Q: What does transition-state theory on r2SCAN+rVV10 give for the reaction Ru(tmm)(CO)3 → Ru(tmm)(CO)2* + CO (Ru(tmm)(CO)3 = tricarbonyl(trimethylenemethane)ruthenium) at a full inhibitor layer of (dimethylamino)dimethyl(octyl)silane (bound by SiMe2(nOct)(NMe2) + H* → SiC10H23* + C2H7N; 2.8 per nm²), less one molecule per cell, on amorphous SiO2 surface bearing 4.1 OH groups per nm² (1.45 nm² slab cell, gas phase at 10 Pa) (remark: not checked against measurements; an unconfirmed saddle; one patch of a glass that a learned potential made; the reference layer relaxed to a lower form; the separated products may be too high; the slab has a lower form; with estimated vibrations)?
A: The base-10 logarithm of the per-site net rate in s⁻¹ at 150 °C, assuming no competing reactions is -16.5, the base-10 logarithm of the per-site net rate in s⁻¹ at 250 °C, assuming no competing reactions is -13.7 and the base-10 logarithm of the per-site net rate in s⁻¹ at 350 °C, assuming no competing reactions is -11.8.

Task: estimate the transition-state theory on optB88-vdW//r2SCAN+rVV10 result for the reaction Mo(PhEt)2 → Mo(PhEt)* + PhEt (Mo(PhEt)2 = bis(ethylbenzene)molybdenum) on bare a-HfO2 (1.19 nm² slab cell, gas phase at 10 Pa) (remark: r2SCAN+rVV10 missed its lab check on sticking probabilities; a higher saddle may lie on the way; a lower path may exist; an unconfirmed saddle; an upper limit; crowded by its periodic images; one patch of a glass that a learned potential made).
Answer: base-10 logarithm of the per-site net rate in s⁻¹ at 150 °C, assuming no competing reactions -7.3, base-10 logarithm of the per-site net rate in s⁻¹ at 250 °C, assuming no competing reactions -3.9, base-10 logarithm of the per-site net rate in s⁻¹ at 350 °C, assuming no competing reactions -3.4 and base-10 logarithm of the per-site net rate in s⁻¹ at 450 °C, assuming no competing reactions -3.2

Task: estimate the transition-state theory on rev-vdW-DF2//r2SCAN+rVV10 result for the reaction HfCp(NMe2)3 → C11H22HfN3* + H* (by C-H scission; HfCp(NMe2)3 = (cyclopentadienyl)tris(dimethylamido)hafnium) at a full inhibitor layer of benzenethiol (bound by PhSH → C6H5S* + ½ H2; 1.9 per nm²) on Ru (0001), bare (1.57 nm² slab cell, gas phase at 10 Pa) (remark: not checked against measurements; assumes that the H is carried off; the inhibitors move aside, over an unknown barrier; with estimated vibrations).
Answer: base-10 logarithm of the per-site net rate in s⁻¹ at 150 °C, assuming no competing reactions -11.5, base-10 logarithm of the per-site net rate in s⁻¹ at 250 °C, assuming no competing reactions -10.6 and base-10 logarithm of the per-site net rate in s⁻¹ at 350 °C, assuming no competing reactions -10.0

Q: What does transition-state theory on r2SCAN+rVV10 give for the reaction RuO4 → RuO3* + O* at a full inhibitor layer of 3-hexyne (bound by hexyne → C6H9* + ½ H2; 2.8 per nm²), less one molecule per cell, on pristine TiN(100) (1.78 nm² slab cell, gas phase at 10 Pa) (remark: not checked against measurements; from a constrained structure, not a true saddle; its electronic state is in doubt; no saddle was found; other bonds change too; with estimated vibrations)?
A: The base-10 logarithm of the per-site net rate in s⁻¹ at 150 °C, assuming no competing reactions is 4.3, the base-10 logarithm of the per-site net rate in s⁻¹ at 250 °C, assuming no competing reactions is 4.3 and the base-10 logarithm of the per-site net rate in s⁻¹ at 350 °C, assuming no competing reactions is 4.2.

Task: estimate the transition-state theory on r2SCAN+rVV10 result for the reaction [C4H9S]* + Hf(OiPr)4 → OiPr* + [C4H9S]Hf(OiPr)3 (Hf(OiPr)4 = tetraisopropoxohafnium) at a full inhibitor layer of butanethiol (bound by BuSH → C4H9S* + ½ H2; 6.1 per nm²), less one molecule per cell, on Cu (111), bare (1.48 nm² slab cell, gas phase at 10 Pa) (remark: not checked against measurements; a higher saddle may lie on the way; a surface atom is drawn up, over an unknown barrier; an inhibitor lifts off the surface, over an unknown barrier; from a constrained structure, not a true saddle; the separated products may be too high; the true top may be higher; with estimated vibrations).
Answer: base-10 logarithm of the per-site net rate in s⁻¹ at 150 °C, assuming no competing reactions -30.0, base-10 logarithm of the per-site net rate in s⁻¹ at 250 °C, assuming no competing reactions -24.9 and base-10 logarithm of the per-site net rate in s⁻¹ at 350 °C, assuming no competing reactions -21.5

Task: estimate the transition-state theory on optB88-vdW//r2SCAN+rVV10 result for the reaction C5H13O2Si* + H2O → C5H14O3Si + H* at a full inhibitor layer of trimethoxy(propyl)silane (bound by Si(nPr)(OMe)3 + H* → SiC5H13O2* + CH4O; 2.0 per nm²) on a-WO3 surface (4.1 OH nm⁻²) representing the native oxide of tungsten (1.46 nm² slab cell, gas phase at 10 Pa) (remark: r2SCAN+rVV10 missed its lab check on layers' densities and losses; one patch of a glass that a learned potential made).
Answer: base-10 logarithm of the per-site net rate in s⁻¹ at 150 °C, assuming no competing reactions -8.2, base-10 logarithm of the per-site net rate in s⁻¹ at 250 °C, assuming no competing reactions -6.6, base-10 logarithm of the per-site net rate in s⁻¹ at 350 °C, assuming no competing reactions -5.5 and base-10 logarithm of the per-site net rate in s⁻¹ at 450 °C, assuming no competing reactions -4.7

Q: What does transition-state theory on r2SCAN+rVV10 give for the reaction Mo(cht)(CO)3 → C10H7MoO3* + H* (by C-H scission; Mo(cht)(CO)3 = tricarbonyl(cycloheptatriene)molybdenum) at a full inhibitor layer of 3-hexyne (bound by hexyne → C6H9* + ½ H2; 3.4 per nm²), less one molecule per cell, on W (110), bare (1.48 nm² slab cell, gas phase at 10 Pa) (remark: not checked against measurements; from a constrained structure, not a true saddle; no path to this product was searched; other bonds change too; the top may be a constrained point on the way into the layer; with estimated vibrations)?
A: The base-10 logarithm of the per-site net rate in s⁻¹ at 150 °C, assuming no competing reactions is -6.1, the base-10 logarithm of the per-site net rate in s⁻¹ at 250 °C, assuming no competing reactions is -5.8 and the base-10 logarithm of the per-site net rate in s⁻¹ at 350 °C, assuming no competing reactions is -5.5.

Task: estimate the transition-state theory on r2SCAN+rVV10 result for the reaction O-H* + HfCl4 → O-HfCl3* + HCl at a full inhibitor layer of acetic acid (bound by AcOH + OH* → C2H3O2* + H2O; 4.5 per nm²), less one molecule per cell, on hydroxylated m-ZrO2(-111) with 4.5 bridging OH/nm² (1.33 nm² slab cell, gas phase at 10 Pa) (remark: not checked against measurements; with estimated vibrations).
Answer: base-10 logarithm of the per-site net rate in s⁻¹ at 150 °C, assuming no competing reactions 1.9, base-10 logarithm of the per-site net rate in s⁻¹ at 250 °C, assuming no competing reactions 4.0 and base-10 logarithm of the per-site net rate in s⁻¹ at 350 °C, assuming no competing reactions 4.1

Q: What does transition-state theory on optB88-vdW//r2SCAN+rVV10 give for the reaction AlCl3 → AlCl2* + Cl* at a full inhibitor layer of (dimethylamino)trimethylsilane (bound by SiMe3(NMe2) → SiC5H14N* + ½ H2; 2.0 per nm²) on Mo (110), bare (1.54 nm² slab cell, gas phase at 10 Pa) (remark: not checked against measurements; a higher saddle may lie on the way; other bonds change too; the inhibitors move aside, over an unknown barrier; with estimated vibrations)?
A: The base-10 logarithm of the per-site net rate in s⁻¹ at 150 °C, assuming no competing reactions is 4.3, the base-10 logarithm of the per-site net rate in s⁻¹ at 250 °C, assuming no competing reactions is 4.3 and the base-10 logarithm of the per-site net rate in s⁻¹ at 350 °C, assuming no competing reactions is 4.2.

Task: estimate the transition-state theory on rev-vdW-DF2//r2SCAN+rVV10 result for the reaction O-H* + Mo(PhEt)2 → O-Mo(PhEt)(PhEt·H)* (Mo(PhEt)2 = bis(ethylbenzene)molybdenum) on β-phase Si3N4(0001) covered by 6.0 OH and 6.0 NH per nm² (1.50 nm² slab cell, gas phase at 10 Pa) (remark: this method missed its lab check on sticking probabilities; a lower path may exist; the product can fall back, so it assumes a further step that takes 1 s; the slab has a lower form).
Answer: base-10 logarithm of the per-site net rate in s⁻¹ at 150 °C, assuming no competing reactions -14.2, base-10 logarithm of the per-site net rate in s⁻¹ at 250 °C, assuming no competing reactions -14.4, base-10 logarithm of the per-site net rate in s⁻¹ at 350 °C, assuming no competing reactions -14.5 and base-10 logarithm of the per-site net rate in s⁻¹ at 450 °C, assuming no competing reactions -14.6